crystal & space group & case & method & remark & E$_{a}$(N$_{2}$(g) dissociative adsorption, RPBE) [eV] \\
\hline
orthorhombic thorium osmium boride (ThOs$_{2}$B$_{2}$) & Fddd & (111)-oriented surface & RPBE & on (111), nearest to B and Th & 0.69 \\